Computed values

BF insertion into H3Si-SiH3 by OrbMol (a learned potential, on PBE0 structures) -> overall reaction energy -140.24 kJ mol⁻¹, S–T gap of the attacking species 262.59 kJ mol⁻¹
the insertion of AlCl into H3Si-SiH2OH by ωB97M-V (PySCF, def2-TZVPD) -> overall reaction energy -45.90 kJ mol⁻¹, S–T gap of the attacking species 321.38 kJ mol⁻¹
B(OH) insertion into H3Si-GeH3 by CCSD(T) (PySCF, jul-cc-pV(D+d)Z) -> overall reaction energy -163.78 kJ mol⁻¹, S–T gap of the attacking species 287.11 kJ mol⁻¹
BF insertion into H3C-SiF3 by OrbMol (a learned potential, on PBE0 structures) -> overall reaction energy -158.26 kJ mol⁻¹, S–T gap of the attacking species 262.59 kJ mol⁻¹